Computed values

compound	space group	system	functional	remark	result	experiment
InAlGe	P63/mmc	-	PBE	doubtful: it relaxed to a cell whose proportions differ from the given one's by over 8%	DOS within ~0.2 eV of E_F 0.372 states/eV per atom	-
BaPTe3	P21/c	-	PBEsol	-	formation energy from the elements -0.70 eV atom⁻¹	-
ordered AlSe0.5S0.5	-	nanosheet	revPBE+D3(BJ)	-	calculated electronic band gap 2.13 eV	-
AlBN2	C2/m	-	rVV10	-	calculated E_g^dir 2.825 eV	-
h-BN	-	-	HSE06@PBE	-	calculated electronic band gap 4.81 eV	band gap = 5.97 eV (hexagonal, bulk)
ordered Mg0.5Zn0.5O	Fd-3m	-	PBEsol	-	V/N 9.5 A^3/atom	-
Ti2Sn3S5Se5	P3m1	-	RPBE	doubtful: it includes the strain energy of another functional's geometry	formation energy from the elements -0.58 eV atom⁻¹	-
Cd6Te5Se	P31m	+0.8% biaxial strain in the (0001) plane	bond-order (force field)	-	energy relative to the unstrained structure 0.982 meV per atom; mean in-plane normal stress in the tension-positive convention 0.583 GPa	-
SrMg2P2	P-3m1	-	PBE+D3(BJ)	-	electron effective mass 0.38 m_0	-
FeSbS4	Cm	+2.25% shear strain between [010] and [001]	PBE+D3(BJ)	-	DOS within ~0.4 eV of E_F 0.751 states/eV per atom; maximum site-projected spin moment 1.865 μB; energy relative to the unstrained structure 0.218 meV per atom; τ 0.155 GPa	-
Au3PdSn4	P-3m1	-	MACE-MPA-0 (machine-learned potential)	-	V/N 23.0 A^3/atom	-
Ti3P2Te3	P-62m	on the lattice of Ti3P2Se3	PBE	-	DOS within ~0.2 eV of E_F 0.567 states/eV per atom	-